Simulation summary

According to r2SCAN molecular dynamics, the recoil ejection of SiHCl from the surface of p(2×2)-reconstructed Si(100) slab (initially adsorbate-free, tilted dimers) with HCl added at an areal density of 5.1 nm⁻² (kick along the outward normal to the group SiHCl as a whole, which has 2 Si-Si bonds to the surface and whose Si lies 1.93 Å below the highest atom, 1.18 nm² cell at 0 K, one trajectory after a recoil of 6.046 eV) has a local moment μ(SiHCl) (within atomic spheres, t = 13.68 fs) of 0.00 μB, a local moment μ(SiHCl) (within atomic spheres, t = 26.87 fs) of 0.00 μB, a local moment μ(SiHCl) (within atomic spheres, t = 44.47 fs) of 0.00 μB, a local moment μ(SiHCl) (within atomic spheres, t = 75.27 fs) of 0.04 μB, a local moment μ(SiHCl) (within atomic spheres, t = 138.68 fs) of 0.00 μB and a local moment μ(SiHCl) (within atomic spheres, t = 217.17 fs) of 0.00 μB.